compound  case  functional  remark  result
heavily doped InGaZnO4 (R3m) in which 1.4×10²¹ phosphorus atoms per cm³ replace 11.1% of the indium atoms  crystal with Ga and Zn in separate layers, periodic array of neutral dopants, at the undoped r2SCAN lattice, site symmetry m, no spin-orbit coupling  TASK on r²SCAN geometries  not checked against measurements; another form is close in energy, and other methods may prefer it  dopant-induced VB edge shift (host-core reference) 0.050 eV; Bloch spectral weight of the VB edge 74 %; VBM weight on P 0.2 %
antimony-doped 2H-MoSe2 (P63/mmc) at a doping concentration of 2.0×10²¹ cm⁻³ (6.25% of Se sites)  bulk layered crystal, periodic array of neutral dopants, at the undoped r2SCAN+rVV10 lattice, no spin-orbit coupling  TASK on r²SCAN+rVV10 geometries  not checked against measurements  dopant-induced VB edge shift (host-core reference) 0.148 eV; Bloch spectral weight of the VB edge 94 %; VBM weight on Sb 6.3 %; valence-band-edge spin splitting ΔE_v (minority − majority) 0.063 eV; doping-induced conduction band edge shift (aligned at the host cores) 0.026 eV; CBM spectral weight 94 %
R3m InGaZnO4 with La substituted for 6.25% of the In atoms (7.7×10²⁰ cm⁻³)  crystal with Ga and Zn in separate layers, periodic array of neutral dopants, at the undoped r2SCAN lattice, no spin-orbit coupling  r2SCAN  not checked against measurements  dopant-induced VB edge shift (host-core reference) 0.008 eV; Bloch spectral weight of the VB edge 98 %; VBM weight on La 0.1 %; doping-induced conduction band edge shift (aligned at the host cores) 0.095 eV; CBM spectral weight 96 %; La contribution to the conduction band minimum 0.2 %
cubic SrTiO3 (Pm-3m) with H on 2.08% of the O sites (1.0×10²¹ cm⁻³)  periodic array of neutral dopants, at the undoped r2SCAN lattice, no spin-orbit coupling  LAK on r²SCAN geometries  not checked against measurements  dopant-induced VB edge shift (host-core reference) -0.067 eV; Bloch spectral weight of the VB edge 94 %; VBM weight on H 0.0 %; doping-induced conduction band edge shift (aligned at the host cores) 0.083 eV; CBM spectral weight 99 %; H contribution to the conduction band minimum 0.0 %
heavily Si-doped GaAlAs2 (P-4m2) with 3.12% substitution on the Al sublattice (3.4×10²⁰ cm⁻³)  ordered alloy, periodic array of neutral dopants, at the undoped r2SCAN lattice, no spin-orbit coupling  LAK on r²SCAN geometries  not checked against measurements  dopant-induced VB edge shift (host-core reference) -0.019 eV; Bloch spectral weight of the VB edge 99 %; VBM weight on Si 0.2 %; doping-induced conduction band edge shift (aligned at the host cores) -0.041 eV; CBM spectral weight 96 %; Si contribution to the conduction band minimum 1.1 %
SiGe (F-43m) at a substitutional Se doping level of 7.3×10²⁰ cm⁻³ (Ge-site dopant fraction x = 3.12%)  ordered alloy, periodic array of neutral dopants, at the undoped r2SCAN lattice, no spin-orbit coupling  LAK on r²SCAN geometries  not checked against measurements; its carriers are neither clearly free nor bound  dopant-induced VB edge shift (host-core reference) -0.093 eV; Bloch spectral weight of the VB edge 97 %; VBM weight on Se 1.6 %
R3m InGaZnO4 with Si substituted for 4% of the Ga atoms (4.9×10²⁰ cm⁻³)  crystal with Ga and Zn in separate layers, periodic array of neutral dopants, at the undoped r2SCAN lattice, no spin-orbit coupling  TASK on r²SCAN geometries  not checked against measurements  dopant-induced VB edge shift (host-core reference) -0.024 eV; Bloch spectral weight of the VB edge 96 %; VBM weight on Si 0.0 %; doping-induced conduction band edge shift (aligned at the host cores) -0.046 eV; CBM spectral weight 100 %; Si contribution to the conduction band minimum 0.5 %
SnO2 (P42/mnm) with Se on 3.12% of the O sites (1.7×10²¹ cm⁻³)  periodic array of neutral dopants, at the undoped r2SCAN lattice, site symmetry m, no spin-orbit coupling  LAK on r²SCAN geometries  not checked against measurements; another form is close in energy, and other methods may prefer it  dopant-induced VB edge shift (host-core reference) -0.146 eV; Bloch spectral weight of the VB edge 78 %; VBM weight on Se 2.3 %; doping-induced conduction band edge shift (aligned at the host cores) 0.179 eV; CBM spectral weight 94 %; Se contribution to the conduction band minimum 2.8 %
Fd-3m Ge_(1−x)Zn_x with x = 1.56% (6.8×10²⁰ substitutional Zn atoms per cm³)  periodic array of neutral dopants, at the undoped r2SCAN lattice, no spin-orbit coupling, conduction band edge taken at L  TASK on r²SCAN geometries  not checked against measurements  dopant-induced VB edge shift (host-core reference) 0.219 eV; Bloch spectral weight of the VB edge 91 %; VBM weight on Zn 3.9 %; doping-induced conduction band edge shift (aligned at the host cores) 0.097 eV; CBM spectral weight 96 %; Zn contribution to the conduction band minimum 0.5 %
MgZnO2 (Pmc21) with In replacing 6.25% of the Mg atoms, i.e. 1.3×10²¹ In atoms per cm³  ordered alloy, periodic array of neutral dopants, at the undoped r2SCAN lattice, no spin-orbit coupling  TASK on r²SCAN geometries  not checked against measurements  dopant-induced VB edge shift (host-core reference) -0.029 eV; Bloch spectral weight of the VB edge 98 %; VBM weight on In 0.2 %; doping-induced conduction band edge shift (aligned at the host cores) -0.430 eV; CBM spectral weight 90 %; In contribution to the conduction band minimum 13 %
AlP (F-43m) at a substitutional C doping level of 7.6×10²⁰ cm⁻³ (Al-site dopant fraction x = 3.12%)  periodic array of neutral dopants, at the undoped r2SCAN lattice, no spin-orbit coupling  HSE06 on r²SCAN geometries  not checked against measurements  dopant-induced VB edge shift (host-core reference) 0.033 eV; Bloch spectral weight of the VB edge 97 %; VBM weight on C 0.5 %; valence-band-edge spin splitting ΔE_v (minority − majority) 0.013 eV; doping-induced conduction band edge shift (aligned at the host cores) 0.007 eV; CBM spectral weight 95 %
GaAlAs2 (space group P-4m2) with 12.5% of the Ga atoms replaced by Si (1.4×10²¹ cm⁻³)  ordered alloy, periodic array of neutral dopants, at the undoped r2SCAN lattice, no spin-orbit coupling  LAK on r²SCAN geometries  not checked against measurements  dopant-induced VB edge shift (host-core reference) -0.094 eV; Bloch spectral weight of the VB edge 97 %; VBM weight on Si 0.7 %; doping-induced conduction band edge shift (aligned at the host cores) -0.204 eV; CBM spectral weight 95 %; Si contribution to the conduction band minimum 7.8 %
chlorine-doped 2H-MoS2 (P63/mmc) at a doping level of 7.7×10²⁰ atoms/cm³ (2.08% S-site substitution)  bulk layered crystal, periodic array of neutral dopants, at the undoped r2SCAN+rVV10 lattice, site symmetry m, no spin-orbit coupling  HSE06 on r²SCAN+rVV10 geometries  not checked against measurements; another form is close in energy, and other methods may prefer it  dopant-induced VB edge shift (host-core reference) -0.019 eV; Bloch spectral weight of the VB edge 98 %; VBM weight on Cl 0.2 %; valence-band-edge spin splitting ΔE_v (minority − majority) 0.025 eV; doping-induced conduction band edge shift (aligned at the host cores) -0.032 eV; CBM spectral weight 83 %
InP (F-43m) at a substitutional Zr doping level of 6.1×10²⁰ cm⁻³ (In-site dopant fraction x = 3.12%)  periodic array of neutral dopants, at the undoped r2SCAN+rVV10 lattice, site symmetry -42m, no spin-orbit coupling  r2SCAN  not checked against measurements; another form is close in energy, and other methods may prefer it; dopant states pin the Fermi level, so the carrier count is an estimate  dopant-induced VB edge shift (host-core reference) -0.095 eV; Bloch spectral weight of the VB edge 93 %; VBM weight on Zr 1.9 %; valence-band-edge spin splitting ΔE_v (minority − majority) 0.008 eV; doping-induced conduction band edge shift (aligned at the host cores) 0.055 eV; CBM spectral weight 96 %
Fd-3m Ge_(1−x)Cd_x with x = 1.56% (6.8×10²⁰ substitutional Cd atoms per cm³)  periodic array of neutral dopants, at the undoped r2SCAN lattice, no spin-orbit coupling, conduction band edge taken at L  r2SCAN  not checked against measurements  dopant-induced VB edge shift (host-core reference) 0.275 eV; Bloch spectral weight of the VB edge 80 %; VBM weight on Cd 6.2 %; doping-induced conduction band edge shift (aligned at the host cores) 0.073 eV; CBM spectral weight 93 %; Cd contribution to the conduction band minimum 0.4 %
P63mc ZnO containing 2.6×10²¹ cm⁻³ of P_Zn substitutional defects (6.25% of Zn sites)  periodic array of neutral dopants, at the undoped r2SCAN lattice, site symmetry m, no spin-orbit coupling  TASK on r²SCAN geometries  not checked against measurements  dopant-induced VB edge shift (host-core reference) -0.014 eV; Bloch spectral weight of the VB edge 62 %; VBM weight on P 0.9 %; doping-induced conduction band edge shift (aligned at the host cores) 0.393 eV; CBM spectral weight 74 %; P contribution to the conduction band minimum 8.7 %
In2O3 (Ia-3) with Br on 1.04% of the O sites (4.8×10²⁰ cm⁻³)  periodic array of neutral dopants, at the undoped r2SCAN lattice, no spin-orbit coupling  TASK on r²SCAN geometries  not checked against measurements  dopant-induced VB edge shift (host-core reference) -0.014 eV; Bloch spectral weight of the VB edge 97 %; VBM weight on Br 1.2 %; doping-induced conduction band edge shift (aligned at the host cores) -0.034 eV; CBM spectral weight 99 %; Br contribution to the conduction band minimum 0.5 %
cubic BN (F-43m) with Sn on 6.25% of the B sites (5.3×10²¹ cm⁻³)  periodic array of neutral dopants, at the undoped r2SCAN lattice, no spin-orbit coupling  r2SCAN  not checked against measurements  dopant-induced VB edge shift (host-core reference) -0.033 eV; Bloch spectral weight of the VB edge 85 %; VBM weight on Sn 4.7 %; doping-induced conduction band edge shift (aligned at the host cores) -0.376 eV; CBM spectral weight 93 %; Sn contribution to the conduction band minimum 21 %
heavily doped InGaZnO4 (R3m) in which 1.4×10²¹ selenium atoms per cm³ replace 11.1% of the gallium atoms  crystal with Ga and Zn in separate layers, periodic array of neutral dopants, at the undoped r2SCAN lattice, site symmetry m, no spin-orbit coupling  LAK on r²SCAN geometries  not checked against measurements; another form is close in energy, and other methods may prefer it  dopant-induced VB edge shift (host-core reference) -0.010 eV; Bloch spectral weight of the VB edge 81 %; VBM weight on Se 0.5 %; valence-band-edge spin splitting ΔE_v (minority − majority) 0.010 eV; doping-induced conduction band edge shift (aligned at the host cores) 0.374 eV; CBM spectral weight 78 %
I-substituted cubic ZnS (F-43m) ([I] = 1.6×10²¹ cm⁻³, 6.25% of S sites)  periodic array of neutral dopants, at the undoped r2SCAN lattice, no spin-orbit coupling  r2SCAN  not checked against measurements  dopant-induced VB edge shift (host-core reference) -0.030 eV; Bloch spectral weight of the VB edge 95 %; VBM weight on I 5.5 %; doping-induced conduction band edge shift (aligned at the host cores) -0.147 eV; CBM spectral weight 73 %; I contribution to the conduction band minimum 0.5 %
SiGe (F-43m) with O on 6.25% of the Si sites (1.5×10²¹ cm⁻³)  ordered alloy, periodic array of neutral dopants, at the undoped r2SCAN lattice, site symmetry mm2, no spin-orbit coupling  r2SCAN  not checked against measurements; the host is distorted throughout the cell; another form is close in energy, and other methods may prefer it; its carriers are neither clearly free nor bound  dopant-induced VB edge shift (host-core reference) -0.195 eV; Bloch spectral weight of the VB edge 68 %; VBM weight on O 3.0 %; doping-induced conduction band edge shift (aligned at the host cores) 0.319 eV; CBM spectral weight 75 %; O contribution to the conduction band minimum 3.2 %
In2O3 (Ia-3) with Re on 3.12% of the In sites (9.5×10²⁰ cm⁻³)  periodic array of neutral dopants, site beside 6 O, at the undoped r2SCAN lattice, site symmetry -3, no spin-orbit coupling  HSE06 on r²SCAN geometries  not checked against measurements  dopant-induced VB edge shift (host-core reference) -0.052 eV; Bloch spectral weight of the VB edge 87 %; VBM weight on Re 0.2 %; doping-induced conduction band edge shift (aligned at the host cores) -0.064 eV; CBM spectral weight 98 %; Re contribution to the conduction band minimum 1.4 %
Ta-substituted cubic SrTiO3 (Pm-3m) ([Ta] = 1.0×10²¹ cm⁻³, 6.25% of Ti sites)  periodic array of neutral dopants, at the undoped r2SCAN lattice, no spin-orbit coupling  HSE06 on r²SCAN geometries  not checked against measurements; forms that distort the whole host were lower  dopant-induced VB edge shift (host-core reference) -0.078 eV; Bloch spectral weight of the VB edge 99 %; VBM weight on Ta 0.0 %; doping-induced conduction band edge shift (aligned at the host cores) 0.012 eV; CBM spectral weight 99 %; Ta contribution to the conduction band minimum 3.7 %
CdTe (F-43m) at a substitutional I doping level of 2.3×10²⁰ cm⁻³ (Te-site dopant fraction x = 1.56%)  periodic array of neutral dopants, at the undoped r2SCAN+rVV10 lattice, no spin-orbit coupling  LAK on r²SCAN geometries  not checked against measurements  dopant-induced VB edge shift (host-core reference) -0.021 eV; Bloch spectral weight of the VB edge 97 %; VBM weight on I 0.2 %; doping-induced conduction band edge shift (aligned at the host cores) -0.029 eV; CBM spectral weight 99 %; I contribution to the conduction band minimum 0.6 %